We ran HSE06 ΔSCF on r2SCAN geometries on amorphous Ga-Zn oxide (Ga:Zn = 2:1) (defect-free, quenched sample 6) (remark: such values missed their lab check; a learned potential made the glass) and found that its shift of the average ΔBE (O 1s − Ga 2p) from its value in crystalline β-Ga$_{2}$O$_{3}$ is -0.13 eV and its Δ[E$_{B}$(O 1s) − E$_{B}$(Zn 2p)] (mean binding energies, relative to crystalline ZnO) is 0.04 eV.

When an amorphous mixed oxide of indium, gallium and zinc in the atomic proportions 5:1:6 (pristine) is calculated with HSE06 ΔSCF on r2SCAN geometries (remark: such values missed their lab check; a learned potential made the glass), the shift in the mean O 1s − Ga 2p binding-energy difference vs. crystalline β-Ga$_{2}$O$_{3}$, averaged over 7 quenched samples is -0.45 eV, the Δ⟨E$_{B}$(O 1s) − E$_{B}$(Ga 2p)⟩ relative to crystalline β-Ga$_{2}$O$_{3}$, minimum of 7 quenched samples is -0.55 eV, the change in mean BE difference (O 1s minus Ga 2p) relative to crystalline β-Ga$_{2}$O$_{3}$, upper extreme of 7 quenched samples is -0.26 eV, the 1σ scatter of the shift in mean BE(O 1s) − mean BE(Ga 2p) over 7 quenched structures is 0.1 eV, the change in the average core-level binding-energy difference O 1s minus In 3d from crystalline In$_{2}$O$_{3}$, average of 7 quenched samples is -0.06 eV and the lowest shift among 7 quenched samples in the mean O 1s minus In 3d binding-energy difference, referenced to crystalline In$_{2}$O$_{3}$ is -0.11 eV.

We ran HSE06 ΔSCF on r2SCAN geometries on Ga-Zn-O in the amorphous phase (Ga:Zn at. ratio 1:2) (melt-quench model no. 6, without defects) (remark: such values missed their lab check; a learned potential made the glass) and found that its shift of the average ΔBE (O 1s − Ga 2p) from its value in crystalline β-Ga$_{2}$O$_{3}$ is -0.18 eV and its Δ[E$_{B}$(O 1s) − E$_{B}$(Zn 2p)] (mean binding energies, relative to crystalline ZnO) is -0.19 eV.

We ran r2SCAN ΔSCF on Ga-Zn-O in the amorphous phase (Ga:Zn at. ratio 1:1) (melt-quench model no. 4, without defects) (remark: such values missed their lab check; a learned potential made the glass) and found that its shift of the average ΔBE (O 1s − Ga 2p) from its value in crystalline β-Ga$_{2}$O$_{3}$ is -0.09 eV and its Δ[E$_{B}$(O 1s) − E$_{B}$(Zn 2p)] (mean binding energies, relative to crystalline ZnO) is -0.14 eV.

When amorphous Ga-Zn oxide (Ga:Zn = 5:1) (defect-free, quenched sample 6) is calculated with r2SCAN ΔSCF (remark: such values missed their lab check; a learned potential made the glass), the shift of the average ΔBE (O 1s − Ga 2p) from its value in crystalline β-Ga$_{2}$O$_{3}$ is -0.13 eV and the Δ[E$_{B}$(O 1s) − E$_{B}$(Zn 2p)] (mean binding energies, relative to crystalline ZnO) is 0.13 eV.